First-principles data

| crystal | space group | case | theory | mean-field Néel temperature by the fit to orders [K] | Curie-Weiss temperature by the fit to orders [K] | magnon bandwidth by the fit to orders [meV] | magnon speed by the fit to orders [km/s] |
|---|---|---|---|---|---|---|---|
| orthorhombic MoO3Y | Pnma | transition: Néel | r2SCAN+U fit to orders | 241 | -250 | 42 | 16.9 |
| double perovskite Ba2NiMoO6 | Fm-3m | transition: Néel | r2SCAN+U fit to orders | 51 | -60 | 14 | 10.1 |